Simulation summary

Crystal	Space group	Case	Method	Remark	Strain component in the direction normal to (11-20) [%]
intermetallic CoPdNi	No. 156	(11-20) in-plane biaxial strain of +1.5%	GGA-PBEsol	-	-1.028
B2NP	P3m1	+1% biaxial strain in the (11-20) plane	GGA-PBE	-	-0.336
Hf3Sn3N8	R-3m	-1% biaxial strain in the (11-20) plane	GGA-PBEsol	-	0.700
WSiC2	No. 186	(11-20) in-plane biaxial strain of -2%	GGA-PBEsol	-	1.542
Ti2CO	R-3m	-1% biaxial strain in the (11-20) plane	GGA-PBEsol	-	0.636
gallium niobium carbide GaNbC2	No. 186	(11-20) in-plane biaxial strain of +3%	GGA-PBEsol	-	-2.485
21R-SiC	R3m	+1% biaxial strain in the (11-20) plane	LDA	-	-0.326
CsTe2O6	No. 166	(11-20) in-plane biaxial strain of -1%	GGA-PBEsol	doubtful: the cells may differ in a second way, such as a distortion that only some of them made, so their differences needn't come from the stated change	1.211
silver lead oxide Ag5Pb2O6	No. 162	(11-20) in-plane biaxial strain of -1%	GGA-PBE	-	1.278
Mg2STe	No. 156	(11-20) in-plane biaxial strain of +1%	GGA-PBEsol	-	-1.002
yttrium lutetium scandium oxide YLu2ScO6	No. 146	(11-20) in-plane biaxial strain of +0.5%	r²SCAN	-	-0.310
NiAs-type nickel bismuthide	-	(11-20) in-plane biaxial strain of +0.8%	GGA-PBEsol	-	-0.880
Pb2STe	R-3m	-0.5% biaxial strain in the (11-20) plane	GGA-PBEsol	-	0.388
Cr2Si	P-3m1	-1.6% biaxial strain in the (11-20) plane	GGA-PBE	doubtful	1.323
gallium aluminum nitride GaAlN2	No. 160	(11-20) in-plane biaxial strain of +1%	GGA-PBEsol	-	-0.512
niobium vanadium carbide NbVC	No. 156	(11-20) in-plane biaxial strain of +1.5%	GGA-PBEsol	-	-0.893